Computed values

| crystal | space group | theory | result |
|---|---|---|---|
| chalcopyrite AgGaTe₂(110) with a tetragonal BaTiO₃(210) overlayer | - | r2SCAN+rVV10 | interface dipole barrier -1.14 eV |
| PbAlIrO6 | P-31c | DFT (r2SCAN) | EFG V_zz (Ir) 12.2 ×10²¹ V/m²; η_Q(Ir) 0.00; magnitude of e²qQ/h at the Ir site 240 MHz; highest nuclear quadrupole resonance frequency of iridium 120 MHz |